DFT results

formula, case, functional, remark, result
bare rutile TiO2(110), "reaction SiMe3(NMe2) → SiMe3* + NMe2* (dissociative adsorption), 1.15 nm² cell", HSE06-D3(BJ)//r2SCAN+rVV10, r2SCAN+rVV10 missed its lab check on barriers; sensitive to the slab's thickness, activation barrier (from the adsorbed state) 1.05 eV; transition-state energy (relative to the separated reactants) -0.27 eV; reverse barrier 1.99 eV; overall barrier (largest rise from any state to a later one) 1.05 eV
α-cristobalite SiO2(101) with 4.9 single silanols per nm², "reaction O-TaCl4* + AlMe3 → O-TaMeCl3* + AlMe2Cl (ligand swap with a co-reactant; following O-H* + TaCl5 → O-TaCl4* + HCl; the grafted Ta is bonded to one O and one OH of the surface), 1.63 nm² cell", RPBE//r2SCAN+rVV10, not checked against measurements, "activation barrier (from the adsorbed state) 0.26 eV; transition-state energy (relative to the separated reactants) 0.05 eV; reverse barrier (from the adsorbed products) 0.65 eV; overall barrier (largest rise from any state to a later one, desorption included) 0.26 eV"
amorphous HfO2 with 6.7 OH per nm², "reaction aniline → aniline* (which only swaps a proton with the surface), 1.19 nm² cell", rev-vdW-DF2//r2SCAN+rVV10, "r2SCAN+rVV10 missed its lab check on barriers; one patch of a glass that a learned potential made; the saddle may be that of another motion; the step only swaps a proton, and leaves the molecule whole", activation barrier (from the adsorbed state) 1.14 eV; transition-state energy (relative to the separated reactants) -0.05 eV
"amorphous Ta2O5 with 4.7 OH per nm², carrying the product of O-H* + Ru(dmbd)(CO)3 → O-Ru(CO)3(dmbd·H)*", "reaction Ru(CO)3(dmbd·H)* + H2 → RuH(CO)3* + dmbd·H2, 1.27 nm² cell", optB88-vdW//r2SCAN+rVV10, not checked against measurements; a higher saddle may lie on the way; one patch of a glass that a learned potential made; the precursor's own reaction is doubtful; the slab has a lower form, activation barrier (from the adsorbed state) 0.81 eV; transition-state energy (relative to the separated reactants) 0.66 eV
fluorinated α-Al₂O₃(0001) with 15.3 F/nm², "ligand transfer F* + CCl4 → Cl* + CFCl3, which hands Cl to a top Al atom (originally bonded to 3 O and 3 F), 1.37 nm² cell", HSE06-D3(BJ)//r2SCAN+rVV10, r2SCAN+rVV10 missed its lab check on barriers; a lower path may exist; a surface atom is also pulled from its site, activation barrier (from the adsorbed state) 2.99 eV; transition-state energy (relative to the separated reactants) 2.61 eV
Cl-covered Ge(110), "reaction GeH4(g) + Cl* → GeH3* + HCl(g) (exchange with a surface group; the two bonds swap partners) at a surface Ge atom, 1.36 nm² cell", RPBE//r2SCAN+rVV10, not checked against measurements; includes the strain of a crowded layer, activation barrier (from the adsorbed state) 3.06 eV; transition-state energy (relative to the separated reactants) 3.12 eV
bare NiO(100) surface, "etch step F2(g) → 2 F (each on 1 Ni) (F2 breaking its F-F bond), 1.38 nm² cell", r2SCAN+rVV10, not checked against measurements; a spin crossing wasn't calculated; no Hubbard U; no saddle was found, activation barrier (from the start of the path) 0.00 eV
otherwise clean Si₀.₅Ge₀.₅(001)-(2×1) coherently strained to Si (−2.0% strain), "reaction SiH3* → SiH2* + H* (decomposition of an adsorbed fragment; the group's H moves to a surface Si atom that is three or more bonds from its site, and its Si atom bonds to a surface Ge atom that is two bonds from its site) at the two atoms of one dimer (Si-SiH3 and Si-H), 2.36 nm² cell", rev-vdW-DF2//r2SCAN+rVV10, "r2SCAN+rVV10 missed its lab check on barriers; a spin crossing wasn't calculated; a state with two lone dangling bonds may have a lower, spin-polarized form; a structure isn't fully relaxed; one random arrangement of the alloy; the reference surface relaxed to a lower form", activation barrier 1.17 eV; reverse barrier 0.98 eV
otherwise H-terminated 4H-SiC(0001̄), "reaction H(g) + Cl* → HCl(g) (abstraction by a radical) at a surface C atom, a neighbouring C bears H, 0.98 nm² cell", ωB97M-V//r2SCAN+rVV10 with a CCSD(T) cluster correction, r2SCAN+rVV10 missed its lab check on barriers, "activation barrier (from the adsorbed state) 0.18 eV; transition-state energy (relative to the separated reactants) 0.18 eV; reverse barrier (from the adsorbed products) 1.13 eV; overall barrier (largest rise from any state to a later one, desorption included) 0.19 eV"
β-Si₃N₄(0001) bearing 6.0 NH₂ groups and 6.0 NH groups per nm², "reaction N-MoF5* + N2H4 → N-MoF4(NHNH2)* + HF (co-reactant's ligand exchange; following N-H* + MoF6 → N-MoF5* + HF; the grafted Mo is bonded to one N of the surface; one surface proton has also moved), 1.50 nm² cell", r2SCAN+rVV10, this method missed its lab check on barriers; a higher saddle may lie on the way; the saddle covers only a later part of the step, "activation barrier (from the adsorbed state) 0.63 eV; transition-state energy (relative to the separated reactants) -0.22 eV; reverse barrier (from the adsorbed products) 0.46 eV; overall barrier (largest rise from any state to a later one, desorption included) 0.96 eV"
"GaAs(110), with one OH on each top Ga and one H on each top As", "etch step *Ga + *AsH + HF(g) + HF(g) → *Ga-F + *AsH-H + HF(g) (HF splitting its H-F bond over Ga and AsH, with a second HF as the proton's relay), 1.35 nm² cell", ωB97M-V//r2SCAN+rVV10, "not checked against measurements; the surface is metastable, as it has a lower form", activation barrier (from the adsorbed state) 2.55 eV; transition-state energy (relative to the separated reactants) 0.89 eV; reverse barrier (from an intermediate) 1.06 eV
clean W(110) surface, "reaction C2F3O* → CF3* + CO* at a full inhibitor layer of CF3COOH (bound by CF3COOH → C2OF3* + O* + ½ H2; 3.4 per nm²), 1.48 nm² cell", r2SCAN+rVV10, this method missed its lab check on layers' densities and losses, activation barrier 1.90 eV